Task: estimate the PBEsol result for L12 CoPt₃.
Answer: density 19.07 g/cm³, mean distance to the nearest neighbour 2.707 Å, lattice constant a 3.828 Å and mean distance from Co to its 12 nearest neighbours 2.707 Å
As measured, it has a = 3.831 Å (ordered Cu3Au type).

Q: What does PBEsol0 give for ordered W₀.₅Mo₀.₅AsBr in P3m1?
A: The theoretical band gap is 1.75 eV.

Task: estimate the PET-OMAD-S (machine-learned potential) result for LaRhBC in P4/nmm.
Answer: formation energy -0.35 eV/atom

Task: estimate the r2SCAN result for CoNiCuSn in Amm2 (1/1 superlattice) (remark: doubtful: it includes the strain energy of another functional's geometry).
Answer: formation energy 0.07 eV/atom

Q: What does mBJ give for BeMgCdSSe₂ in Pmn2₁ (2/2 superlattice)?
A: The electron effective mass is 0.28 m_e.

Task: estimate the BEEF-vdW result for ZnCN₂ in R3̄m.
Answer: onset of strong absorption (10 per μm) 3.932 eV, reflectance at 589 nm 16.56 %, refractive index at 589 nm 2.372, extinction coefficient at 589 nm 0.000, refractive index at 193 nm 2.014 and extinction coefficient at 193 nm 1.160

Task: estimate the r2SCAN result for CsNiS₂ in R3̄m.
Answer: magnetic moment 0.25 μB/atom

Task: estimate the LDA result for Sc₃Hf in P2₁/m.
Answer: theoretical band gap 0.00 eV